{"formula": "NbTaB2", "sg": "P4/mmm", "xc": "PET-OMat-S (machine-learned potential)", "volume per atom [Å3/atom]": 12.3}
{"formula": "Ni4Pd3Ge4", "sg": "Imm2", "case": "Sb_Ge defect (9-fold site), site fraction 1/12", "xc": "HSE03", "D(E) averaged from about 0.4 eV below to about 0.4 eV above EF [states/eV per atom]": 0.315}
{"formula": "Fe3NbLi4O12", "sg": "P2", "case": "Co_Fe defect (site 2 of 3), site fraction 1/6", "xc": "r2SCAN+rVV10", "remark": "not the ground state", "total magnetization of the cell [μ_B]": 17, "max. atomic spin moment ms [μ_B]": 2.377}
{"formula": "InHf3N2", "sg": "P6_3/mmc", "case": "Si_In defect, site fraction 1/6", "xc": "DFT (r2SCAN)", "D(E) averaged from about 0.4 eV below to about 0.4 eV above EF [states/eV per atom]": 0.352}
{"formula": "Co4NbZr", "sg": "F-43m", "xc": "BLYP", "remark": "doubtful", "max. atomic spin moment ms [μ_B]": 0.003}
{"formula": "Ag3F8", "sg": "P21/c", "case": "Hg substituting for Ag (site 1 of 2), 16.7% Hg", "xc": "DFT-PBEsol", "remark": "doubtful", "cell parameter a [angstrom]": 5.151, "cell parameter along the c axis [angstrom]": 7.789, "ΔV_atom/V_atom [%]": 1.402}
{"formula": "Pt6CrSb", "sg": "P4/mmm", "case": "neutral V_Pt defect (next to 2 Cr, 8 Pt and 2 Sb), 32-atom cell, μi = μi(pure element)", "xc": "TM", "remark": "doubtful: it includes the strain energy of another functional's geometry", "formation enthalpy [eV]": 1.22}
{"formula": "Ca4MgTe4S", "sg": "Immm", "xc": "DFT (r2SCAN)", "E_f [eV/atom]": -1.79}